Task: estimate the PBEsol result for LiCuCo2O4 in C2/m.
Answer: mean distance from the Cu site to its 6 nearest neighbours 2.500 Å

Q: What does r2SCAN give for CuPb3Se2Te2 in No. 6?
A: The mean distance from the Cu site to its 6 nearest neighbours is 2.998 Å.